| formula | space group | case | functional | remark | result | measured |
|---|---|---|---|---|---|---|
| La2YScO6 | P21/c | (010) surface, 11.8 Å film | DFT-PBEsol | - | surface energy γ 1.06 J m⁻² | - |
| RuNiCu2Al4 | Amm2, #38 | Si_Al defect (site 1 of 2), substituted fraction x = 1/16 | DFT-HSE06 | - | density of states within about 0.4 eV of the Fermi energy 0.245 states/eV per atom | - |
| Ti2Pt2InBi | Fdd2, #43 | Ir_Pt defect, substituted fraction x = 1/8 | r2SCAN0 | doubtful: the k-mesh, or the interpolation on it, may be too coarse | computed largest energy gap near the Fermi level 1.199 eV | - |
| Ti2Co3Ir2Pt | C2/m, #12 | - | DFT-PBEsol | - | K0 273 GPa | - |
| Ca3Mg3Pd5AuGa6 | P31m, #157 | middle impurity pair | r2SCAN+SOC | - | density of states within about 0.4 eV of the Fermi energy 0.380 states/eV per atom | - |
| K4H3F | I4/mmm, #139 | v_H⁰ defect (site 2 of 2), simulation box of 32 atoms | DFT-r2SCAN | - | total spin moment ms of the cell 1 μ_B; largest on-site spin moment 0.017 μ_B | - |
| Hf6FeSe2 | P31m | neutral Se vacancy, 27-atom cell | DFT-r2SCAN | - | density of states within about 0.4 eV of the Fermi energy 0.740 states/eV per atom | - |
| LaNiSb | P6_3/mmc, #194 | (11-20) surface plane, thickness t = 6.5 Å | r2SCAN+rVV10 | - | conduction band minimum below the vacuum level 3.51 eV | - |
| ZrTiSnS6 | - | Sn_Ti⁰ defect in a sheet, 36-atom supercell, referenced to the pure elements | DFT-PBEsol | - | defect formation enthalpy ΔHf 2.76 eV | - |
| 1T-PtSe2 | - | O_i⁰ defect, 27-atom simulation cell, Se-rich chemical potentials | rVV10 | - | defect formation enthalpy ΔHf -0.15 eV | - |
| CdHg2ZnS4 | P3m1 | Bi substituting for Cd, 1 in 4 | DFT-r2SCAN | - | ΔE_sub 2.51 eV | - |
| Mn2HfZr2S8 | C2/m, #12 | - | DFT-HSE06 | - | total magnetic moment per atom 0.77 μ_B/atom | - |
| Pd3AgSe6 | R3, #146 | Se_Pd⁰ defect (site 2 of 3), 40-atom supercell, referenced to the pure elements | DFT (LDA) | doubtful: it includes the strain energy of another functional's geometry | defect formation enthalpy ΔHf 1.34 eV | - |
| Ti2Ta2NbRu5 | P4/mmm, #123 | - | r2SCAN+SOC | - | volume 15.3 Å^3/atom | - |
| TaCo2Ni | - | (100) slab, thickness ~9 Å, Cu replacing the outermost Co atoms | HISS | - | total magnetic moment per atom 0.29 μ_B/atom | - |
| GeSe2 | I-42d | Mn substituting for Ge, 1 in 16 | DD-PBE0 | - | computed largest energy gap near the Fermi level 0.846 eV; computed HOMO-LUMO gap 0.673 eV; total spin moment ms of the cell 3 μ_B; largest on-site spin moment 3.609 μ_B | undoped GeSe2 (amorphous): optical gap 2.25 eV |